| Formula | Case | Functional | Remark | Thermochemical threshold E$_{th}$(0 K) [eV] |
|---|---|---|---|---|
| the gas-phase dissociative ionization e⁻ + PbOCl → PbO + Cl⁺ + 2 e⁻ | - | CCSD(T)//ωB97X-D3(BJ) | not checked against measurements | 14.54 |
| gas-phase dissociative electron attachment e⁻ + Ta(O)H(OiPr)2 → Ta(O)H(OiPr) + OiPr⁻ | - | r2SCAN-D4//ωB97X-D3(BJ) | not checked against measurements | 3.63 |
| the gas-phase dissociative ionization e⁻ + Ti(O)H2 → Ti(O)H + H⁺ + 2 e⁻ | - | ωB97M-V//ωB97X-D3(BJ) | not checked against measurements; unsure, as CCSD(T) disagrees | 16.02 |
| the gas-phase dissociative electron attachment e⁻ + VMe3 → VMe2⁻ + CH3 | - | ωB97M-V//ωB97X-D3(BJ) | not checked against measurements | 1.72 |
| gas-phase electron-impact dissociative ionization CH$_2$FCH$_2$ + e⁻ → CH$_2$⁺ + CH$_2$F + 2e⁻ | parent molecule: 2-fluoroethyl radical | r2SCAN-D4//ωB97X-D3(BJ) | not checked against measurements | 14.67 |
| the gas-phase ion-pair formation e⁻ + ReO2(OH) → ReO(OH)⁺ + O⁻ + e⁻ | - | CCSD(T)//ωB97X-D3(BJ) | not checked against measurements; some of this molecule's thresholds have a large triples correction | 13.99 |
| Cl atom elimination from ZrHCl upon gas-phase electron capture to leave the ZrH⁻ anion | - | ωB97M-V//ωB97X-D3(BJ) | not checked against measurements | 4.51 |
| dissociative electron capture by gaseous GeHBr$_2$ to give GeHBr + Br⁻ | - | ωB97M-V//ωB97X-D3(BJ) | not checked against measurements | -1.33 |
| the gas-phase dissociative ionization e⁻ + PH2(SiH3) → PH(SiH3)⁺ (rearranged) + H + 2 e⁻ | - | CCSD(T)//ωB97X-D3(BJ) | not checked against measurements | 11.18 |
| the gas-phase dissociative electron attachment e⁻ + Ti(NEtMe)2 → Ti(NEtMe)⁻ + NEtMe | - | r2SCAN-D4//ωB97X-D3(BJ) | not checked against measurements | 3.03 |
| gas-phase dissociative ionization e⁻ + TaCl5(NCMe) → TaCl4(NCMe) + Cl⁺ + 2 e⁻ | NCMe: acetonitrile | B2GP-PLYP-D3(BJ)//ωB97X-D3(BJ) | not checked against measurements | 16.59 |
| gas-phase dissociative ionization e⁻ + Cu(nacnac)(PH3) → Cu(PH3)⁺ + nacnac + 2 e⁻ | nacnac: N,N'-dimethyl-2,4-pentanediiminato | B2GP-PLYP-D3(BJ)//ωB97X-D3(BJ) | not checked against measurements; spin-contaminated | 10.36 |
| gas-phase ion-pair formation e⁻ + Si(vinyl)Cl → Si(vinyl)⁺ + Cl⁻ + e⁻ | - | CCSD(T)//ωB97X-D3(BJ) | not checked against measurements | 7.78 |
| the gas-phase dissociative electron attachment e⁻ + RhH2Cl → RhHCl⁻ + H | - | ωB97M-V//ωB97X-D3(BJ) | not checked against measurements; a species has a lower, rearranged form | 0.43 |
| dissociative electron attachment to gas-phase HC$_3$N producing C$_2$H⁻ and CN | parent molecule: cyanoacetylene | CCSD(T)//ωB97X-D3(BJ) | not checked against measurements | 3.50 |
| gas-phase electron-impact dissociative ionization MoSF + e⁻ → S⁺ + MoF + 2e⁻ | - | r2SCAN-D4//ωB97X-D3(BJ) | not checked against measurements | 15.05 |
| Cl atom elimination from MoCl$_5$(NCO) upon gas-phase electron capture to leave the MoCl$_4$(NCO)⁻ anion | - | r2SCAN-D4//ωB97X-D3(BJ) | not checked against measurements | -2.07 |
| F atom elimination from FeF$_2$(CO)$_2$ upon gas-phase electron capture to leave the FeF(CO)$_2$⁻ anion | - | ωB97M-V//ωB97X-D3(BJ) | not checked against measurements; spin-contaminated | 3.06 |
| gas-phase electron-impact dissociative ionization CHClBrI + e⁻ → Cl⁺ + CHBrI + 2e⁻ | - | r2SCAN-D4//ωB97X-D3(BJ) | - | 16.01 |
| dissociative ionization of gas-phase ReF$_3$ by electron impact to give ReF$_2$⁺ + F + 2e⁻ | - | PBE0-D3(BJ)//ωB97X-D3(BJ) | not checked against measurements | 13.64 |
| the gas-phase dissociative ionization e⁻ + (SiMe2OMe)2O → (CH3)2SiOSi(CH3)2OCH3⁺ (rearranged) + OCH3 + 2 e⁻ | parent molecule: 1,3-dimethoxytetramethyldisiloxane | ωB97M-V//ωB97X-D3(BJ) | not checked against measurements | 9.90 |
| process GeCl$_3$(OCH$_2$CF$_3$)(g) + e⁻ → GeCl$_3$(g) + OCH$_2$CF$_3$⁺(g, rearranged) + 2e⁻ | - | r2SCAN-D4//ωB97X-D3(BJ) | not checked against measurements | 11.31 |
| Br atom elimination from ZnHBr upon gas-phase electron capture to leave the ZnH⁻ anion | - | PBE0-D3(BJ)//ωB97X-D3(BJ) | not checked against measurements | 3.26 |
| dissociative electron capture by gaseous MoOCl(NH$_2$) to give MoCl(NH$_2$) + O⁻ | - | PBE0-D3(BJ)//ωB97X-D3(BJ) | not checked against measurements; a ground state's spin is unsure | 4.93 |